Formula & Space group & Functional & Computed band-gap energy [eV] \\
\hline
Sn$_{4}$GeSi$_{3}$ & Pmm2, orthorhombic & DFT-PBEsol & 0.00 \\